Simulation summary

NiSeO3 (Pnma); r²SCAN+U shifted to the HSE06 gap; refractive index along the a axis at 589 nm 2.02; RI at 589 nm (along b) 2.18; c-axis refractive index at 589 nm 2.16
CoSc2IO8 (Cmmm); r²SCAN shifted to the HSE06 gap; refractive index along the a axis at 589 nm 2.28; RI at 589 nm (along b) 1.93; c-axis refractive index at 589 nm 2.13
Nb2BaTl2O7 (C2/m); r²SCAN+rVV10 shifted to the HSE06 gap; refractive index n at 36° from [100] (λ = 589 nm) 2.32; RI at 589 nm (along b) 2.39; n at 589 nm along the indicatrix axis 26° from the crystallographic c axis 2.50
Mn5Sn(PO4)6 (P1); r²SCAN+U shifted to the HSE06 gap; n at 589 nm along the indicatrix axis 48° from the crystallographic c axis 1.93; refractive index for 589 nm light polarised at an angle of 26° to the b-axis 1.97; refractive index n at 57° from [100] (λ = 589 nm) 2.02
K2AsH (Cmcm); r²SCAN+rVV10 shifted to the HSE06 gap; refractive index along the a axis at 589 nm 2.51; RI at 589 nm (along b) 1.94; c-axis refractive index at 589 nm 2.51
triclinic CuWO4 (P-1); r²SCAN shifted to the HSE06 gap; n at 589 nm along the indicatrix axis 35° from the crystallographic c axis 2.12; refractive index for 589 nm light polarised at an angle of 27° to the b-axis 2.39; refractive index n at 38° from [100] (λ = 589 nm) 2.46
Cu2BaP2Se6 (P-1); r²SCAN+rVV10 shifted to the HSE06 gap; n at 589 nm along the indicatrix axis 49° from the crystallographic c axis 2.74; refractive index n at 31° from [100] (λ = 589 nm) 2.91; refractive index for 589 nm light polarised at an angle of 32° to the b-axis 3.45
Rb2PuI2Cl4 (C2/m); r²SCAN+rVV10 shifted to the HSE06 gap; RI at 589 nm (along b) 1.94; n at 589 nm along the indicatrix axis 17° from the crystallographic c axis 1.96; refractive index n at 51° from [100] (λ = 589 nm) 2.26
CoBa2KO4 (I4/mmm); r²SCAN+U shifted to the HSE06 gap; n(E ⊥ c) at 589 nm 2.05; c-axis refractive index at 589 nm 1.89
NaPuGe2Br8 (P2/m); r²SCAN+rVV10 shifted to the HSE06 gap; refractive index n at 38° from [100] (λ = 589 nm) 2.09; RI at 589 nm (along b) 2.10; n at 589 nm along the indicatrix axis 38° from the crystallographic c axis 2.15
Rb3LiPu2S6 (C2/m); r²SCAN+rVV10 shifted to the HSE06 gap; refractive index n for 589 nm light polarised almost normal to the a–b plane 2.27; RI at 589 nm (along b) 2.77; refractive index n at 3° from [100] (λ = 589 nm) 3.03
MnCsPO3F3 (C2221); r²SCAN+U shifted to the HSE06 gap; refractive index along the a axis at 589 nm 1.65; RI at 589 nm (along b) 1.61; c-axis refractive index at 589 nm 1.61
Th2MnSe5 (C2/c); r²SCAN+rVV10 shifted to the HSE06 gap; RI at 589 nm (along b) 3.18; refractive index (589 nm, nearly ⊥ bc plane) 3.25; n at 589 nm along the indicatrix axis 9° from the crystallographic c axis 3.30
YGaPo2 (R-3m); r²SCAN+rVV10 shifted to the HSE06 gap; n(E ⊥ c) at 589 nm 4.84; c-axis refractive index at 589 nm 4.82
SbOF3 (Immm); r²SCAN+rVV10 shifted to the HSE06 gap; refractive index along the a axis at 589 nm 1.71; RI at 589 nm (along b) 1.60; c-axis refractive index at 589 nm 1.65
orthorhombic ZnSiN2 (Pna21); r²SCAN shifted to the HSE06 gap; refractive index along the a axis at 589 nm 2.12; RI at 589 nm (along b) 2.14; c-axis refractive index at 589 nm 2.15; vs measured: ZnSiN2 (Pna21): refractive index 2.18 (film, at 676.4 nm, in the basal plane, TM guided mode, assumed to be n_y), refractive index 2.205 (film, at 676.4 nm, along c, TE max guided mode, assumed to be n_z)